## Ni₃AuSn₂Sb in Cm, monoclinic
PBEsol results
lowest optical-branch frequency at the BZ center (negative for an imaginary mode): 70.07 cm-1

## ZrCoCu₄ in F4̄3m, cubic
EAM (force field) results
lowest optical-branch frequency at the BZ center (negative for an imaginary mode): 61.24 cm-1

## Lu₃AlTe₆ in R3̄, rhombohedral
MACE-MPA-0 (machine-learned potential) results
lowest optical-branch frequency at the BZ center (negative for an imaginary mode): 42.25 cm-1

## BaMgYTaO6 in F-43m
BEEF-vdW results
lowest optical-branch frequency at the BZ center (negative for an imaginary mode): -271.8 cm-1

## Ba₂SrZr₃O₉ in Cmm2, orthorhombic
SevenNet-l3i5 (machine-learned potential) results
lowest optical-branch frequency at the BZ center (negative for an imaginary mode): -42.66 cm-1

## C₆H₆N₂OS₂ in P2₁, monoclinic, at 1 GPa
rVV10 results
lowest optical-branch frequency at the BZ center (negative for an imaginary mode): 59.90 cm-1

## HgBr₂ in Cmc2₁, orthorhombic, at 4.5 GPa
r2SCAN+D3(BJ) results
lowest optical-branch frequency at the BZ center (negative for an imaginary mode): 28.95 cm-1

## C₁₃H₆F₄O₄Se in P2₁2₁2₁, orthorhombic
rVV10 results
lowest optical-branch frequency at the BZ center (negative for an imaginary mode): 11.83 cm-1

## MnFePtNi in P4mm, tetragonal
PET-OMat-S (machine-learned potential) results
remark: not the ground state
lowest optical-branch frequency at the BZ center (negative for an imaginary mode): 129.2 cm-1

## Pb₂NbN₃ in C2/c, monoclinic
PET-MAD-S 1.6 (machine-learned potential) results
lowest optical-branch frequency at the BZ center (negative for an imaginary mode): 33.37 cm-1

## C₁₅Bi₂O₁₅W₃ in P1̄, triclinic, at 1.5 GPa
r2SCAN+rVV10 results
lowest optical-branch frequency at the BZ center (negative for an imaginary mode): 18.49 cm-1

## C₅H₈F₄N₂O in C2/c, monoclinic, at 1 GPa
PET-OMat-S+D3(BJ) (machine-learned potential) results
lowest optical-branch frequency at the BZ center (negative for an imaginary mode): 41.90 cm-1

## Nb₈Ga in I4/mmm, tetragonal
PET-OMAD-S (machine-learned potential) results
lowest optical-branch frequency at the BZ center (negative for an imaginary mode): 73.53 cm-1

## CdZn2S3 in P3m1
PBEsol results
lowest optical-branch frequency at the BZ center (negative for an imaginary mode): 46.97 cm-1
direction-averaged optical dielectric constant: 6.240
orientationally averaged refractive index in the long-wavelength limit: 2.498

## LiTiRhSn in F4̄3m, cubic
LDA results
lowest optical-branch frequency at the BZ center (negative for an imaginary mode): 193.4 cm-1

## half-Heusler MgCuSb, +3% biaxial strain in the (001) plane, other dimensions held
r²SCAN results
lowest optical-branch frequency at the BZ center (negative for an imaginary mode): 142.1 cm-1